First-principles data

Within PW6B95-D3(BJ)//ωB97X-D3(BJ), the gas-phase abstraction Ga(CH3)3 + O → Ga(CH2)(CH3)2 + OH is found to have a reaction enthalpy at 298 K of -12.3 kJ/mol.

Within r2SCAN on HSE06 geometries, iron on a lattice site in Ge (at the measured lattice, charge -2, spin 2, about D2d symmetry, nucleus: Ge with 4 Ge at 2.45 Å, 7.99 Å from the atom with the most spin, mean of 8 alike) is found to have a net spin on the atom (in its Voronoi cell) of 0.008 electrons.

a freestanding anatase (I41/amd) TiO2 (101) slab with 6 cation layers (2×1 cell, bare, doped with 1 N for O and 1 F for O per 39 Å² cell, dopants in the middle layers) was studied in r2SCAN+rVV10 (remark: not checked against measurements), where its solution energy (taking up HF and NH3 and giving off H2O) equals 1.523 eV per N and its magnitude of the change on doping in the vacuum-level step equals 0.00 eV.

Within ωB97X-D3(BJ), the product complex of the gas-phase abstraction Ir(acac)(CO)2 + O → Ir(CH3C(O)CHC(CH2)O)(CO)2 + OH (triplet; acac: acetylacetonate) is found to have an entropy at 298 K and 1 bar relative to the separated reactants of -108.7 J/(mol K), a Ir-O distance (additional bond between the two reactants) of 2.10 Å, a Ir-O Mayer bond order (additional bond between the two reactants) of 0.71, a total Hirshfeld charge on the first reactant's atoms of 0.40 e and a net spin population on the first reactant's atoms of 1.74.

Within HSE06-D3(BJ)//r2SCAN+rVV10, the reaction O-H* + SiMe4 → O-SiMe3* + CH4 (first ligand exchange) on (101) surface of α-cristobalite SiO2 with 4.9 Q³ silanols per nm² (1.63 nm² supercell) is found to have a lowest unoccupied level of the slab (after the step, with any gaseous product gone, relative to vacuum) of -1.21 eV.

Within rev-vdW-DF2, Co(CH2CHCH2)(CO)3 on the CH3-modified CoSi2(111) slab (silicon termination, initial CH3 surface density 5.4 per nm²) (surface cell area 1.49 nm²) (remark: the surface itself rearranges) is found to have a net Bader charge on the adsorbate of -1.60 e, a work function change on adsorption of 0.18 eV and a highest harmonic wavenumber of the adsorbate of 3101 cm-1.

A free-standing (010) slab, 0.69 nm thick, of Pd1 Si1 (Pnma, No. 62) (4-layer slab) was studied in RPBE on rescaled r2SCAN geometries, where its density of states at the Fermi level equals 0.319 states/(eV atom).

The silicon–hydrogen complex (Si_C–H_i) in 4H-SiC (P63mc, No. 186) (global-minimum configuration found for each charge state) was studied in HSE06 (remark: not checked against measurements), where its transition level above the valence band top at a hydrostatic volume change of -1.5% (+1/-1) equals 1.871 eV, its transition level above the valence band top at a hydrostatic volume change of +1.5% (+1/-1) equals 1.815 eV, its transition level above the valence band top at -2% biaxial strain in the (001) plane (+1/-1) equals 1.820 eV, its transition level above the valence band top at +2% biaxial strain in the (001) plane (+1/-1) equals 1.693 eV, its transition level above the valence band top at -1% strain under uniaxial stress along [100] in the most favourable orientation (+1/-1) equals 1.787 eV and its transition level above the valence band top at +1% strain under uniaxial stress along [100] in the most favourable orientation (+1/-1) equals 1.794 eV.